DFT results

crystal, symmetry, functional, calculated energy gap [eV]
VAlSi30C32, P-43m, r2SCAN+rVV10, 1.38